Computed values

We ran LAK on r2SCAN geometries on an O atom (neighbours In at 2.04 Å (which has 5 O), In at 2.06 Å (6 O), In at 2.07 Å (5 O); 2.57 Å from the defect) at an O vacancy holding one H (charge +1; as H on metal; the missing O was bonded to 4 In; nearest metals In at 2.1 Å, In at 2.1 Å, In at 2.4 Å, In at 2.5 Å and In at 3.5 Å) in In2O3 with an amorphous structure (remark: such values missed their lab check; a learned potential made the glass) and found that its ¹⁷O C_Q is 5.12 MHz and its EFG asymmetry parameter η is 0.31.

We ran HSE06 on r2SCAN geometries on an O atom (bonded to 2 Ga at 1.81 to 1.86 Å) in amorphous InGaZnO_x (In/Ga/Zn molar ratio 1/2/1) (defect-free, quenched sample 8) (remark: such values missed their lab check; a learned potential made the glass) and found that its ¹⁷O C_Q is 4.98 MHz.

We ran r²SCAN on an O atom (bonded to 1 In, 1 Ga and 1 Zn; 3.61 Å from the defect) at interstitial H (charge -1; as H on metal; nearest metals Ga at 1.6 Å, In at 1.9 Å, Ga at 2.9 Å, In at 3.3 Å and Ga at 3.4 Å) in amorphous InGaZnO_x (In/Ga/Zn molar ratio 2/3/1) (remark: such values missed their lab check; a learned potential made the glass; usually not the lowest form at this charge; includes a lasting rearrangement of the glass) and found that its ¹⁷O C_Q is 5.98 MHz and its EFG asymmetry parameter η is 0.53.

When an O atom (bonded to 1 In and 2 Ga at 1.85 to 2.09 Å) in amorphous In-Ga oxide (In:Ga = 1:5) (defect-free, quenched sample 6) is calculated with HSE06 on r2SCAN geometries (remark: such values missed their lab check; a learned potential made the glass), the ¹⁷O C_Q is 6.10 MHz.

When an O atom (bonded to 3 In and 1 Zn; 3.27 Å from the defect) at interstitial H (charge +1; as a hydroxyl; nearest metals In at 2.5 Å, In at 2.6 Å, In at 2.7 Å, In at 2.8 Å and In at 3.2 Å) in amorphous In-Zn mixed oxide with a molar In-to-Zn ratio of 5:1 is calculated with LAK on r2SCAN geometries (remark: such values missed their lab check; a learned potential made the glass), the ¹⁷O C_Q is 1.30 MHz.

When an O atom (bonded to 1 In and 3 Zn; 3.13 Å from the defect) at interstitial H (charge -1; as H on metal; nearest metals Zn at 1.7 Å, Zn at 1.7 Å, Zn at 1.7 Å, Zn at 3.3 Å and Zn at 3.4 Å) in amorphous In-Zn oxide (In:Zn = 1:5) is calculated with HSE06 on r2SCAN geometries (remark: such values missed their lab check; a learned potential made the glass; usually not the lowest form at this charge), the ¹⁷O C_Q is 1.80 MHz.

We ran r²SCAN on an O atom (bonded to 1 In and 3 Zn; 3.92 Å from the defect) at interstitial H (charge -1; as a hydroxyl; nearest metals Zn at 2.4 Å, In at 2.5 Å, Zn at 2.6 Å, Zn at 3.0 Å and In at 3.0 Å) in amorphous InGaZnO_x (In/Ga/Zn molar ratio 2/1/2) (remark: such values missed their lab check; a learned potential made the glass; it may ionize in a larger cell; metals trap two of the electrons, and in HSE06 such forms are almost never as stable as charge +1; includes a lasting rearrangement of the glass) and found that its ¹⁷O C_Q is -1.13 MHz and its EFG asymmetry parameter η is 0.24.

When an O atom (bonded to 1 In, 1 Ga and 1 Zn; 3.67 Å from the defect) at interstitial H (charge +1; as a hydroxyl; nearest metals Zn at 2.3 Å, Zn at 2.5 Å, Ga at 2.7 Å, Ga at 3.0 Å and In at 3.0 Å) in amorphous InGaZnO4 cooled from the melt at 270 K/ps is calculated with LAK on r2SCAN geometries (remark: such values missed their lab check; a learned potential made the glass), the ¹⁷O C_Q is 4.93 MHz.

We ran r²SCAN on an O atom (bonded to 3 In and 1 Zn at 2.00 to 2.28 Å) in amorphous InGaZnO_x (In/Ga/Zn molar ratio 2/1/3) (defect-free, quenched sample 7) (remark: such values missed their lab check; a learned potential made the glass) and found that its ¹⁷O C_Q is -1.86 MHz and its EFG asymmetry parameter η is 0.84.

When an O atom (bonded to 2 In and 2 Zn; 3.70 Å from the defect) at interstitial H (charge +1; as a hydroxyl; nearest metals Zn at 2.4 Å, Zn at 2.4 Å, Zn at 2.5 Å, Zn at 2.6 Å and In at 2.8 Å) in amorphous In-Zn mixed oxide with a molar In-to-Zn ratio of 1:2 is calculated with LAK on r2SCAN geometries (remark: such values missed their lab check; a learned potential made the glass), the ¹⁷O C_Q is -3.12 MHz.

When an O atom (bonded to 1 Ga and 2 Zn; 3.37 Å from the defect) at an O vacancy holding one H (charge +1; as H on metal; the missing O was bonded to 1 Ga and 3 Zn; nearest metals Ga at 1.7 Å, Zn at 2.0 Å, Zn at 2.1 Å, Zn at 2.6 Å and Zn at 3.4 Å) in amorphous InGaZnO_x (In/Ga/Zn molar ratio 1/3/6) is calculated with r²SCAN (remark: such values missed their lab check; a learned potential made the glass; the sign means little, as η is near 1), the ¹⁷O C_Q is -5.15 MHz and the EFG asymmetry parameter η is 0.99.

When an O atom (bonded to 3 Ga; 3.36 Å from the defect) at an O vacancy (charge +2; the missing O was bonded to 2 Ga and 1 Zn; nearest metals Zn at 1.9 Å, Ga at 1.9 Å, Ga at 3.0 Å, Zn at 3.3 Å and Ga at 3.5 Å) in amorphous Ga-Zn mixed oxide with a molar Ga-to-Zn ratio of 2:1 is calculated with r²SCAN (remark: such values missed their lab check; a learned potential made the glass), the ¹⁷O C_Q is 4.94 MHz and the EFG asymmetry parameter η is 0.70.